formula & symmetry & case & functional & computed band gap [eV] & lab value \\
\hline
As2 Ge1 O8 Sr1 & No. 12 & in the SrGeP2O8 lattice & CAM-B3LYP & 8.62 & - \\
Cu2 Ge1 Mg1 Se4 & No. 121 & - & revPBE0 & 1.92 & - \\
Ag2 Al1 Sb1 Se4 & No. 82 & - & GGA-PBEsol & 0.87 & - \\
2H-CrS2 & - & - & r2SCANh & 0.97 & - \\
MgLu2Zn & P4/mmm & on the lattice of MgLa2Zn & HSE & 0.00 & - \\
C4 Nb2 Ta1 W1 & No. 8 & - & HSE & 0.00 & - \\
As1 La2 Pd2 Si1 & No. 187 & pressure: 2 GPa & HSE & 0.00 & - \\
Cr2 Ni3 Pt3 & No. 69 & - & PBEsol+DMFT & 0.00 & - \\
At2 Mg1 & No. 137 & - & HSEsol & 2.96 & - \\
Ca1 Hf1 O3 & No. 148 & - & MS-PBEl & 5.51 & - \\
alpha-HgS & - & +1.5% [0001] uniaxial strain, lateral dimensions fixed & evGW0@r2SCAN & 2.58 & unstrained HgS (P3121): band gap 2.0 eV (red form) \\
Ag2 Al6 Cu1 & No. 164 & - & HSE & 0.00 & - \\
As2 Ca1 O6 & No. 12 & - & DFT-LDA & 2.69 & - \\
Br6 Li1 Na1 Sn2 & No. 146 & - & HISS+SOC & 3.88 & - \\
Ga1 Li5 O4 & No. 10 & - & GW (G0W0 from r2SCAN) & 6.54 & - \\
Mg1 S4 Te2 Zn5 & No. 8 & - & HSE & 2.00 & - \\